First-principles data

formula	symmetry	case	experimental value	theory	remark	result
CdIn4P4S	R3m	+2% biaxial strain in the (0001) plane, other dimensions held	-	DFT (PBEsol)	-	theoretical band-gap energy 0.32 eV
trigonal rubidium copper vanadium chloride Rb₂CuVCl₆	P3̄m1	-	-	DFT (PBEsol)	-	cell volume per atom 24.2 Å^3/atom
trigonal SbAl₄BAs₆	P3m1	-	-	PET-MAD-S 1.6 (machine-learned potential)	-	stiffness matrix element C11 108.4 GPa; stiffness matrix element C12 41.18 GPa; stiffness matrix element C13 35.56 GPa; stiffness matrix element C33 119.5 GPa; stiffness matrix element C44 -20.29 GPa
orthorhombic TiYNO₂	I2₁2₁2₁	-	-	r2SCAN meta-GGA	-	electron effective mass 0.82 m₀
beta-KrF2	P42/mnm	-	-	PET-OMat-S+D3(BJ) (machine-learned potential)	doubtful: it relaxed to a cell whose proportions differ from the given one's by over 8%	lowest ω_opt(Γ) (< 0 if imaginary) -44.67 cm-1
monoclinic yttrium oxide	-	under 20 GPa	Y2O3 (B-type, C2/m) at ambient pressure: refractive index = 1.97 (at 589 nm, only one index listed)	DD-RSH-CAM	-	E_onset (α = 10 μm⁻¹) 7.933 eV; reflectance R at λ = 589 nm 9.747 %; index of refraction at 589 nm 1.908; imaginary part of the refractive index at 589 nm 0.000; index of refraction at 193 nm 2.147; imaginary part of the refractive index at 193 nm 0.000
Sc5Pt4Zn	P4/mmm	-	-	r2SCAN meta-GGA	-	average DOS within approximately ±0.2 eV of the Fermi level 0.511 states/eV per atom
tetragonal Ga₂Pd₂RhIrHf₂	P4̄m2	-	-	DFT (PBEsol)	-	reflectance R at λ = 589 nm 41.30 %; index of refraction at 589 nm 2.901; imaginary part of the refractive index at 589 nm 2.133; index of refraction at 193 nm 1.539; imaginary part of the refractive index at 193 nm 2.248